At the rev-vdW-DF2//r2SCAN+rVV10 level, the reaction Ag* + PMe3(g) → Ag(PMe3)* at a top Ag atom (originally bonded to 4 Cl) on AgCl(100) (1.81 nm² cell) (remark: not checked against measurements; the whole slab distorted, so it may not be the real surface) shows a reaction energy of the ligand's uptake of -1.32 eV.
According to rev-vdW-DF2//r2SCAN+rVV10, the reaction Si* + F* + NH3(g) → Si(NH2)* + HF(g) at a top Si atom (originally bonded to 3 N and 1 F) on (0001)-oriented β-Si$_{3}$N$_{4}$ with a mixed surface termination of F (6.0 per nm²) and NH (6.0 per nm²) (periodic surface cell, 1.50 nm² in area) (remark: not checked against measurements) has a reaction energy of the ligand's uptake of 0.86 eV.
According to r2SCAN+rVV10, the reaction HfCl* + F* + SiCl4(g) → HfCl2* + SiFCl3(g) at a top Hf atom (originally bonded to 6 F) on HfF$_{4}$($\bar{1}$11) facet (periodic surface cell, 1.78 nm² in area) (remark: not checked against measurements) has a reaction energy of the ligand's uptake of -0.32 eV.
According to ωB97M-V//r2SCAN+rVV10, the reaction Sn(HCOO)* + F* + HCOOH(g) → Sn(HCOO)2* + HF(g) at a top Sn atom (originally bonded to 6 F) on SnF$_{4}$(001) facet (periodic surface cell, 1.65 nm² in area) (remark: not checked against measurements) has a reaction energy of the ligand's uptake of 0.04 eV.